[the study of adsorption in HSE06 (starting from r2SCAN's structures)] NiCr2O7 (space group P21), (001) surface: adsorption energy E_ads of H2O calculated with the HSE06 hybrid functional = -0.82 eV
[the study of adsorption in HSE06 (starting from r2SCAN+rVV10's structures)] CuP2O6 (space group P2/c), (100) surface: adsorption energy E_ads of H2O calculated with the HSE06 hybrid functional = -0.51 eV
[the study of adsorption in HSE06 (starting from r2SCAN's structures)] ilmenite-type MnZnO3(0001) surface, slab: large: adsorption energy E_ads of H2O calculated with the HSE06 hybrid functional = -0.65 eV, adsorption energy E_ads of NH3 calculated with the HSE06 hybrid functional = -0.73 eV
[the study of adsorption in HSE06 (starting from r2SCAN's structures)] gurimite (barium orthovanadate), (0001) face: adsorption energy E_ads of H2O calculated with the HSE06 hybrid functional = -0.69 eV